Task: estimate the r2SCAN+rVV10 result for a free-standing (101) film of 8 cation layers cut from polar orthorhombic (Pca21) ZrO2 (polar axis c, with 1 × (O replaced by 2 F) on each face per 37 Å² cell, faces named by its polarization as cut) (remark: not checked against measurements; the film left that phase as it relaxed, and what it became depends on the search).
Answer: mean cation Bader charge in cation layer 7 (counted from the polarization's positive face) 2.68 e and mean cation Bader charge in cation layer 8 (counted from the polarization's positive face) 2.68 e

Q: What does r2SCAN+rVV10 give for a substrate-free HfO2 film with a thickness of 8 cation layers, cut parallel to the (011) plane of the polar Pca21 crystal (polar axis c, with 3 × (O replaced by 2 F) on each face per 37 Å² cell) (remark: not checked against measurements)?
A: The mean cation Bader charge in cation layer 7 (counted from the polarization's positive face) is 2.71 e and the mean cation Bader charge in cation layer 8 (counted from the polarization's positive face) is 2.71 e.

Task: estimate the r2SCAN+rVV10 result for a free-standing (011) film of 8 cation layers cut from polar orthorhombic (Pca21) Hf0.5Zr0.5O2 (polar axis c, Hf and Zr in alternate planes, 1×2 cell, with 3 × (OH⁻ added on the positive face and H⁺ added on the negative face) per 75 Å² cell) (remark: not checked against measurements; it may have no barrier to the lower form; only metastable).
Answer: mean cation Bader charge in cation layer 7 (counted from the polarization's positive face) 2.67 e and mean cation Bader charge in cation layer 8 (counted from the polarization's positive face) 2.60 e

Q: What does r2SCAN+rVV10 give for a free-standing rutile (P42/mnm) TiO2(001) slab with 10 cation layers (2×2 cell, with 12 H2O taken up on each face per 84 Å² cell) (remark: not checked against measurements; some molecules are loosely bound and turn easily; sensitive to the arrangement of H)?
A: The mean cation Bader charge in cation layer 7 (counted from the face with the higher vacuum level) is 2.37 e, the mean cation Bader charge in cation layer 8 (counted from the face with the higher vacuum level) is 2.37 e, the mean cation Bader charge in cation layer 9 (counted from the face with the higher vacuum level) is 2.37 e and the mean cation Bader charge in cation layer 10 (counted from the face with the higher vacuum level) is 2.37 e.

Task: estimate the r2SCAN+rVV10 result for the 16-cation-layer free-standing (210) slab of NaCl-type MgO (Fm-3m) (2×1 cell, with 2 HF taken up on each face per 39 Å² cell) (remark: not checked against measurements).
Answer: mean cation Bader charge in cation layer 7 (counted from the surface, mean of both faces) 1.67 e and mean cation Bader charge in cation layer 8 (counted from the surface, mean of both faces) 1.67 e